First-principles data

With r²SCAN+U+rVV10, we obtain for CuVO4 [Imma] an incompressibility of 106 GPa.